crystal	space group	theory	C_abs/V of a small sphere in water (400–700 nm) [μm²/μm³]	C_abs/V of a small sphere in water (700–1350 nm) [μm²/μm³]
strontium gold germanide (Sr2AuGe2)	C2/m	r²SCAN	15	6.7
niobium ruthenium zinc boride (Nb5Ru10ZnB4)	P4/m	r²SCAN	6.7	2.3
Mn2Co2NiRhGa2	P-4m2	r²SCAN	12	6.4
titanium tin sulfide (TiSnS2)	P63/mmc	r²SCAN	24	6.7
Hf-Pt-Ag compound HfPt2Ag	P4/mmm	r²SCAN	11	6.9
CrRu3	P63/mmc	r²SCAN	5.5	3.0
SrLaRh5As2	P4/mmm	r²SCAN	21	4.4
Sr-Zn-Bi compound SrZn2Bi2	I4/mmm	r2SCAN+rVV10	14	4.4
BaMgZn2In2	P-3m1	r²SCAN	12	4.7
Yb-Cu-In compound Yb2Cu2In	P4/mbm	r²SCAN	25	4.6
Zr-Ni-Rh-Ga compound ZrNiRhGa	I-4m2	r²SCAN	11	3.7
yttrium silver sulfide (Y6AgS5)	C2/m	r²SCAN	43	4.9
La-Pt-In-Al compound La2Pt3InAl4	P-4m2	r²SCAN	22	5.9
Mg-Zr-Pd compound Mg3ZrPd4	P4/mmm	r²SCAN	27	4.1
Tb2MnGa6	Fm-3m	r²SCAN	11	5.2
lanthanum rhodium gold germanide (La2Rh4AuGe3)	P-4m2	r²SCAN	17	5.7
Y4MgIn3	I4/mmm	r²SCAN	15	3.6
titanium iridium silicide (Ti4Ir7Si6)	Im-3m	r²SCAN	8.4	2.3
Y3Au2Ga4	C2/m	r²SCAN	17	4.3
MgIn12Sn3	P4/mmm	r²SCAN	3.9	1.1
Ba-Au-Zn compound Ba5Au4Zn	P4/mmm	r²SCAN	38	12
Ba2Pd4Zn3In	P-4m2	r²SCAN	28	5.4
Mg3Ru3Ga2B	P-62m	r²SCAN	12	4.6
Mg-Zr-Zn compound Mg14ZrZn	P-6m2	r²SCAN	9.9	2.3
Tb-Zn-Sn compound TbZnSn	P63/mmc	r²SCAN	12	2.9
FePt4Au	P4/mmm	r²SCAN	14	3.1
La2Ru3	Fdd2	r²SCAN	9.9	3.3
V3AsN	Cmcm	r²SCAN	14	4.6
Cr2O3F	Imma	r2SCAN+U	5.7	11
barium zinc bismuth arsenide (Ba2ZnBiAs)	Cmc21	r2SCAN+rVV10	9.5	1.9
Ti3Al (trititanium aluminide)	Pm-3n	r²SCAN	17	4.1
Zr6NiSi2	P-62m	r²SCAN	16	4.9